Calculated properties

Nb5CN4 (space group I4/m)
functional: DFT (PBEsol)
DOS within ~0.2 eV of E<sub>F</sub>: 0.388 states/eV per atom
G<sub>Hill</sub>: 151.4 GPa
isotropic Young's modulus in the Voigt–Reuss–Hill (VRH) scheme: 393.4 GPa
single-crystal elastic constant C11: 591.9 GPa
single-crystal elastic constant C12: 207.8 GPa
single-crystal elastic constant C13: 153.6 GPa